a-InGaZnO4 (low density, 5.53 g/cc), O atom (bonded to 2 In and 2 Zn at 1.97 to 2.18 Å), no defects, quench #2 by r2SCAN (remark: such values missed their lab check; a learned potential made the glass; the sign means little, as η is near 1) => ¹⁷O QCC (C_Q) -2.73 MHz, η_Q 0.98